Computed values

an interstitial Ti atom in amorphous hydrogenated silicon carbonitride, a-SiCN:H, containing 21 at.% H (net charge 0, mean of the cells) was studied in DD-PBE0 on r2SCAN geometries (remark: not checked against measurements; the glass is a bond-switching model; a saddle is unconfirmed; the guest binds to a flaw of the glass in some cells; an electronic state is unsure; a lower path may be missing), where its energy barrier to migrate 10 Å from the most stable site equals 4.20 eV.
Within r2SCAN+rVV10 on r2SCAN geometries, interstitial La in amorphous MgAl₂O₄ (net charge +3, mean of the cells) (remark: not checked against measurements; a learned potential made the glass; a lower path may be missing) is found to have an energy barrier to migrate 10 Å from the most stable site of 4.40 eV.